According to DFT-r2SCAN, TcZrO$_{4}$ in I$\bar{4}$m2 has a ΔH$_{f}$ of -2.58 eV per atom.
At the DFT-r2SCAN level, Ga$_{2}$Mo$_{3}$C$_{2}$ in P$\bar{6}$m2 (NM calculation) shows a ρ$_{calc}$ of 8.23 g cm⁻³, an energy of cohesion of 5.48 eV per atom and a DOS at the Fermi level of 0.448 per eV per atom.
At the DFT-r2SCAN level, CrNb5O6 in I4/mmm shows a largest atomic magnetic moment of 2.04 Bohr magnetons, a saturation magnetization of 0.00 T, an absolute value of the spin polarization at E$_{F}$ of 0.00 % and an energy of the lowest non-ferromagnetic order relative to the ferromagnetic state of -7.5 meV per magnetic atom.
At the DFT-r2SCAN level, IrFe$_{7}$Nb$_{8}$Sb$_{8}$ in Imm2 shows a ρ$_{calc}$ of 8.97 g cm⁻³, an E$_{hull}$ (compound itself excluded from the hull) of 226 meV/atom, an energy of cohesion of 4.72 eV per atom and a DOS at the Fermi level of 0.25 per eV per atom.